Calculated properties

F-covered Mo(100) at a coverage of 7.6 F atoms/nm², starting from the clean surface, 0.79 nm² cell
functional: r²SCAN+rVV10
remark: r2SCAN+rVV10's magnetism here may be an artefact
avg. Bader partial charge prior to modification, surface Mo binding 1 added F: -0.10 e
mean atoms-in-molecules (AIM) Bader charge after the modification for surface Mo having 1 added F in its coordination shell: 0.32 e
average initial length of the Mo–Mo back bonds left unbroken by the modification, for surface Mo atoms that bond to 1 added F: 2.713 Å
post-modification average Mo–Mo back-bond distance (unbroken bonds) at surface Mo sites with 1 added F: 2.829 Å

amorphous In-Ga-Zn oxide (In:Ga:Zn = 3:1:2), Zn atom (bonded to 4 O; 3.82 Å from the defect) at an O vacancy holding one H (charge -1; as H on metal; the missing O was bonded to 2 In, 1 Ga and 1 Zn; nearest metals Zn at 1.9 Å, Ga at 2.0 Å, In at 2.1 Å, In at 2.4 Å and Ga at 3.4 Å)
functional: HSE06 on r²SCAN geometries
remark: such values missed their lab check; a learned potential made the glass; it may ionize in a larger cell; metals trap two of the electrons, and in HSE06 such forms are almost never as stable as charge +1
⁶⁷Zn quadrupole coupling C_Q (eQV_zz/h): -20.8 MHz

InGaZnO4 (R3m) with Si on 6.25% of the Ga sites (7.7×10²⁰ cm⁻³), crystal with Ga and Zn in separate layers, periodic array of neutral dopants, at the undoped r2SCAN lattice, no spin-orbit coupling
functional: LAK on r²SCAN geometries
remark: not checked against measurements
dopant-induced VB edge shift (host-core reference): -0.038 eV
VBM spectral weight: 96 %
fraction of the valence band edge state on silicon: 0.0 %
host-core-aligned shift of the conduction band minimum (CBM) with doping: -0.034 eV
conduction-band-edge spectral weight after doping: 99 %
Si character of the CBM: 0.7 %

a-InGaZnO$_4$ (low density, 5.53 g/cc), O atom (bonded to 3 Ga; 3.02 Å from the defect) at interstitial H (charge -1; as a hydroxyl; nearest metals In at 2.5 Å, In at 2.7 Å, Ga at 2.9 Å, In at 3.0 Å and Ga at 3.0 Å)
functional: r²SCAN
remark: such values missed their lab check; a learned potential made the glass; it may ionize in a larger cell; metals trap two of the electrons, and in HSE06 such forms are almost never as stable as charge +1
¹⁷O NMR quadrupolar coupling parameter C_Q: 5.05 MHz
quadrupolar asymmetry parameter η$_Q$: 0.61